According to DFT-HSE06, a Ga vacancy with added 2 H near the interface of Al2O3 on As-terminated In0.5Ga0.5As(001) (5.4 Å deep in In₀.₅Ga₀.₅As, interface 1, top As-terminated In₀.₅Ga₀.₅As(001)/Al₂O₃ interface) (remark: one site in one model; the defect moves or rebonds away from this site; not checked against measurements) has a binding energy (positive if bound) relative to 2 separate atoms of interstitial H 9.1 Å into the In0.5Ga0.5As (Fermi level at the VBM of In0.5Ga0.5As) of 1.25 eV, a binding energy (positive if bound) relative to 2 separate atoms of interstitial H 9.1 Å into the In0.5Ga0.5As (Fermi level at mid-gap of In0.5Ga0.5As) of 2.23 eV and a binding energy (positive if bound) relative to 2 separate atoms of interstitial H 9.1 Å into the In0.5Ga0.5As (Fermi level at the CBM of In0.5Ga0.5As) of 3.27 eV.